LAK on r2SCAN geometries gives an O atom (neighbours Ga at 1.82 Å (which has 3 O), Ga at 1.88 Å (4 O), Ga at 2.19 Å (5 O); 2.92 Å from the defect) at an O vacancy (charge +1; the missing O was bonded to 3 Ga; nearest metals Ga at 1.6 Å, Ga at 1.8 Å, Ga at 2.1 Å, In at 3.1 Å and Ga at 3.6 Å) in amorphous In-Ga mixed oxide with a molar In-to-Ga ratio of 1:2 (remark: a learned potential made the glass; it may ionize in a larger cell; this form is never the stable one in HSE06) a net s spin on the atom (in its PAW sphere) of 0.006 electrons and a net p spin on the atom (in its PAW sphere) of 0.052 electrons. harmonic transition-state theory on r2SCAN+rVV10//rev-vdW-DF2 gives the reaction AlI3* → AlI2* + I* on Al/Ni-terminated NiAl(110) precovered with 3.0 Me-amd per nm² (1.64 nm² cell, Me-amd: N,N'-dimethylacetamidinate) (remark: the same calculation in rev-vdW-DF2 missed its lab check on clean surfaces' barriers; a pose with a barely broken bond is lower; an adsorbed state may be short-lived; it may split as it lands; no saddle, as the path falls straight to the products; may be too fast, as any rise to the separated fragments isn't counted) a log10 of the forward rate constant in s⁻¹ (200 °C) of 13.0, a log10 of the forward rate constant in s⁻¹ (300 °C) of 13.0 and a log10 of the forward rate constant in s⁻¹ (400 °C) of 12.7.